Relaxed structures from a DFT study of the reaction Si2H6* + F* → SiH3SiH2* + HF* on Si-terminated TaSi2(10-12) precovered with 15.7 F per nm²

They can include metastable forms and reference structures, such as a clean host or a free molecule. Learned potentials proposed many of the starting structures, and made any amorphous part.

A slab (F24Si60Ta27), relaxed in rev-vdW-DF2 with the first 45 atoms held:
111
Lattice="14.3049 0 0 -4.6427 10.6756 0 0 0 27.5" pbc="T T F"
Si 10.787 1.638 6
Si 6.519 2.264 6.038
Si -0.298 5.197 6
Si 9.74 5.822 6.038
Si 2.923 8.755 6
Si -1.344 9.381 6.038
Si 13.721 0.529 6.488
Si 2.636 4.087 6.488
Si 5.857 7.646 6.488
Ta 8.317 0.564 6.88
Si 4.068 1.101 6.86
Ta 11.538 4.123 6.88
Si 7.289 4.66 6.86
Ta 0.454 7.681 6.88
Si 10.509 8.218 6.86
Ta 0.257 3.004 7.31
Ta 3.478 6.563 7.31
Ta 6.698 10.121 7.31
Ta 1.67 0.107 7.74
Ta 4.891 3.665 7.74
Ta 8.112 7.224 7.74
Si 9.069 3.049 7.759
Si -2.015 6.607 7.759
Si 1.205 10.166 7.759
Si 12.182 1.921 8.132
Si 1.098 5.48 8.132
Si 4.319 9.038 8.132
Si 6.761 2.045 8.581
Si 2.493 2.671 8.62
Si 9.981 5.604 8.581
Si 5.714 6.229 8.62
Si -1.103 9.162 8.581
Si 8.935 9.788 8.62
Si 9.695 0.936 9.069
Si -1.389 4.494 9.069
Si 1.831 8.053 9.069
Si 0.042 1.508 9.442
Si 3.263 5.067 9.442
Si 6.483 8.625 9.442
Ta 4.291 0.971 9.461
Ta 7.512 4.53 9.461
Ta 10.733 8.088 9.461
Ta 10.536 3.411 9.891
Ta -0.548 6.97 9.891
Ta 2.672 10.528 9.891
Ta 11.931 0.533 10.328
Si 5.05 3.451 10.315
Ta 0.841 4.075 10.28
Ta 4.067 7.643 10.315
Si -2.838 10.55 10.335
Si 8.279 6.997 10.361
Si 8.174 2.345 10.73
Si 11.391 5.906 10.711
Si 0.288 9.432 10.713
Si 2.716 2.524 11.226
Si 5.99 6.074 11.17
Si 9.197 9.605 11.2
Si 12.753 3.093 11.251
Si 1.714 6.685 11.267
Si 4.921 10.223 11.278
Si 5.689 1.395 11.635
Si 8.862 4.911 11.638
Si -2.196 8.485 11.695
Ta 0.305 1.416 11.942
Ta 3.595 4.975 11.997
Ta 6.777 8.513 11.962
Si 10.309 1.943 12.129
Si -0.791 5.513 12.129
Si 2.451 9.076 12.183
Ta 3.361 0.284 12.333
Ta 6.531 3.816 12.416
Ta 9.839 7.345 12.433
Ta 7.872 0.886 12.814
Ta 11.078 4.447 12.797
Si 1.268 4.43 12.879
Ta 0.034 8.034 12.921
Si 12.39 0.92 13.109
Si 4.499 8.136 13.125
Si 4.178 2.614 13.241
F 4.053 6.41 13.548
F 0.68 3.007 13.678
F 7.26 10.02 13.657
Si -3.466 10.473 13.793
Si 7.192 7.068 13.996
F 10.112 8.897 13.999
F 11.199 6.326 14.061
F 6.538 5.53 14.192
F 8.789 6.623 14.335
Si 0.211 10.316 14.298
F 6.445 0.375 14.437
Si 8.071 3.298 14.498
F 12.095 3.655 14.608
F 9.588 4.039 14.556
F 8.609 1.696 14.743
Si -1.582 7.118 14.72
Si 1.177 7.582 15.145
Si 12.223 2.072 15.16
F 1.074 0.182 15.348
F 6.883 7.713 15.443
F 2.146 6.333 15.458
Si 4.267 8.59 15.452
F -1.196 5.824 15.598
F -2.372 8.056 15.744
F 2.613 8.841 15.737
F 4.866 10.003 15.866
F -0.138 10.519 15.853
F 7.569 3.636 15.972
F 10.969 1.92 16.122
F -0.804 2.151 16.088
F 4.553 7.53 16.591
F 0.488 7.828 16.573
